crystal  space group  system  method  result
trigonal In$_{2}$Ga$_{2}$NSb$_{3}$  P3m1  under +3.6% shear between [11$\bar{2}$0] and [0001]  r2SCAN+SOC  electronic DOS in a window of about ±0.2 eV centered on the Fermi energy 0.129 states/eV per atom
orthorhombic TiRu$_{2}$RhAl$_{2}$  Cmmm  -  PBEsol  electronic DOS in a window of about ±0.2 eV centered on the Fermi energy 0.415 states/eV per atom; G$_{VRH}$ 112.6 GPa; Hill Young's modulus E$_{H}$ 289.0 GPa; ν (Hill average) 0.283; longitudinal sound velocity v$_{l}$ (polycrystalline) 6.682 km s⁻¹; transverse acoustic velocity v$_{T}$ in polycrystalline form 3.674 km s⁻¹
SrAg5In  I-4m2  -  MS-B86bl  electronic DOS in a window of about ±0.2 eV centered on the Fermi energy 0.366 states/eV per atom
Ga2Te3  R-3m  on the lattice of In2Te3  r2SCAN+rVV10  electronic DOS in a window of about ±0.2 eV centered on the Fermi energy 0.441 states/eV per atom